At the PET-OMat-S (machine-learned potential) level, Mn1 Sb2 V1 in P-3m1 shows a lowest optical phonon at the zone centre (negative if imaginary) of 125.9 cm⁻¹. At the GGA-PBEsol level, NbWMo2 in Fm-3m shows a lowest optical phonon at the zone centre (negative if imaginary) of 188.8 cm⁻¹.